Compound  Symmetry  Method  L*  CIE a*  CIE b*  C*
ZnCdPt₂  P4/mmm  DFT (r2SCAN)  81  0.00  7  7
Pt₄Ac₂LiSi₃  P4̄m2  DFT (r2SCAN)  75  -1  11  11
Ag₂Mg₉La₃  Immm  DFT (r2SCAN)  86  -3  8  9
Zn₄PdIr₂  I4/mmm  DFT (r2SCAN)  78  -1  7  7